Simulation summary

According to r²SCAN, BaCuAs2 [Cmcm] (-1% biaxial strain in the (001) plane) has an average volume per atom of 22.6 A^3/atom.